r2SCAN-D4//ωB97X-D3(BJ) predicts that the gas-phase dissociative ionization e⁻ + BH3(OH2) → BH3 + H2O⁺ + 2 e⁻ (remark: not checked against measurements) has a thermochemical threshold at 0 K of 12.90 eV.
RPBE//r2SCAN+rVV10 predicts that the reaction Mo(C6H6)2 → C12H11Mo* + H* (by C-H scission, on the surface's metal atoms) on bare (100) face of TiN (cell footprint 1.16 nm²) (remark: not checked against measurements; a structure isn't fully relaxed) has an energy of the adsorbed products relative to the separated reactants, with surface annealing of 0.05 eV.
DD-RSH-CAM gives Be incorporated on the Zr sublattice in polar orthorhombic ZrO2 an E(0/2−) - E_VBM of 2.21 eV and an E_CBM - E(0/2−) of 4.26 eV.
B2GP-PLYP-D3(BJ)//ωB97X-D3(BJ) predicts that the gas-phase dissociation Rh(OAc) → Rh + OAc (remark: not checked against measurements; a ground state's spin is unsure; an atom's spin-orbit lowering may be too small) has a bond dissociation energy at 0 K of 3.54 eV.
r2SCAN meta-GGA predicts that Mo substituting for Rh at an intrinsic stacking fault (ISF) on (111) in cubic Rh (space group Fm-3m) (remark: this method missed its lab check) has a Δγ per 1% of sites (dilute random solution estimate) of -15.1 mJ/m².
HSE06 on r2SCAN geometries gives an O atom (bonded to 1 In, 1 Ga and 2 Zn; 2.91 Å from the defect) at an O vacancy holding two H (charge 0; as two H on metals; the missing O was bonded to 3 In and 1 Zn; nearest metals In at 1.8 Å, Zn at 2.0 Å, In at 2.2 Å, In at 2.6 Å and Ga at 3.5 Å) in amorphous form of InGaZnO4 (remark: such values missed their lab check; a learned potential made the glass; includes a lasting rearrangement of the glass) a ¹⁷O NMR quadrupolar coupling parameter C_Q of 3.83 MHz.
HSE06 on r2SCAN+rVV10 geometries gives polar orthorhombic (Pca21) ZrO2 with Sn on 18.8% of the cation sites (stress-free, one quasi-random Zr26Sn6O64 cell, lowest unconstrained path found for polarization reversal in 32 formula units) (remark: not checked against measurements) a polarization reversal barrier of 23.1 meV per formula unit.
HISS predicts that B on Ge's site next to a vacancy of Si in zinc-blende SiGe (space group F-43m) (an ordered alloy, net spin 0 μB at charge +1 and 1 μB at charge 0) (remark: the carrier changes its orbital on the way; from an extrapolated curve; such barriers missed their lab check, and real ones can be far lower) has a classical barrier to electron trapping by the defect in charge state +1, from configuration-coordinate curves of 1.79 eV.
ωB97X-D3(BJ) predicts that gaseous ZrClBr⁻ (doublet, anion of: bromochlorozirconium) (remark: a ground state's spin is unsure) has a Zr Hirshfeld charge of -0.25 e, a Cl Hirshfeld charge of -0.37 e, a Br Hirshfeld charge of -0.38 e, a Hirshfeld spin on Zr of 0.99, a Hirshfeld spin on Cl of 0.01 and a Hirshfeld spin on Br of 0.01.
r2SCAN meta-GGA predicts that interstitial N at the coincidence interface of IrAl(110) with Ta-terminated WC-type TaN(0001) (one solute atom per 1.14 nm², matched at 9:16 surface cells, rotated by 5.9°, TaN strained by -0.4% and -4.2%) (remark: not checked against measurements; an idealized interface, with no sites tried inside the TaN; the host has moments that may be an artifact; the conductor would break within itself first) has an E_FS^seg, bulk IrAl interstitial site to IrAl fracture surface (negative if bound) of -3.10 eV.
rev-vdW-DF2 gives atomic H adsorbed on Ir(211) precovered with 3.7 N per nm² (1.09 nm² cell) a Bader charge on the adsorbate (net) of -0.10 e, a work function shift upon adsorption of -0.09 eV and a largest harmonic frequency of the adsorbed species of 1574 cm⁻¹.
r2SCAN+rVV10 gives a shorted capacitor of tetragonal (P4mm) BaTiO3 (001) between RuO2-ended SrRuO3(001) electrodes (17 cation planes thick, ending in BaO, cubic perovskite SrRuO3 strained to fit the film, abrupt single-domain model, with Sr in place of all the outermost cations at its top interface, polarized toward the top interface, planes counted from the interface that the polarization points away from) (remark: not checked against measurements) an electronic density of states D(E_F) in cation layer 1 of 0.025 per eV per cation, an electronic density of states D(E_F) in cation layer 2 of 0.026 per eV per cation, an electronic density of states D(E_F) in cation layer 3 of 0.00094 per eV per cation, an electronic density of states D(E_F) in cation layer 4 of 0.0011 per eV per cation, an electronic density of states D(E_F) in cation layer 5 of 2e-05 per eV per cation and an electronic density of states D(E_F) in cation layer 6 of 6e-05 per eV per cation.
rev-vdW-DF2 predicts that Ta(NH2)I* → Ta(NH2)* + I* on the N-terminated ε-TaN(10-11) surface has a length of the breaking Ta-I bond in the transition state of 3.60 Å, a ν‡ (magnitude of the imaginary frequency, fixed slab) of 25 cm⁻¹, a net adsorbate charge at the transition state from Bader analysis of 0.26 e and a ZPE correction to the forward barrier of -0.02 eV.
r2SCAN meta-GGA predicts that a native O interstitial complexed with a native O interstitial in sapphire (Al2O3) (charge 0, C2 symmetry, local vibrational mode: the 2nd highest of 4 found about its light atoms, shared by the defect's O and O) (remark: its lab check passed, but had no case like this; the structure may be metastable in r2SCAN) has a harmonic wavenumber shift Δν̃ of the doubly ¹⁸O-labeled defect relative to the ¹⁶O/¹⁶O defect of -35.4 cm⁻¹.
HSE06 on r2SCAN geometries gives an O atom (bonded to 1 In, 2 Ga and 1 Zn; 3.29 Å from the defect) at interstitial H (charge -1; as H on metal; nearest metals Zn at 1.6 Å, In at 2.0 Å, In at 3.3 Å, Ga at 3.4 Å and In at 3.6 Å) in amorphous In-Ga-Zn oxide (In:Ga:Zn = 2:2:1) (remark: such values missed their lab check; a learned potential made the glass; usually not the lowest form at this charge; includes a lasting rearrangement of the glass) a ¹⁷O NMR quadrupolar coupling parameter C_Q of 3.23 MHz.
HSE06 on r2SCAN geometries predicts that an O atom (bonded to 3 In at 2.03 to 2.07 Å) in non-crystalline In-Ga oxide of metal composition In:Ga = 1:1 (undefected host, quenched structure no. 2) (remark: such values missed their lab check; a learned potential made the glass) has a ¹⁷O NMR quadrupolar coupling parameter C_Q of 5.63 MHz.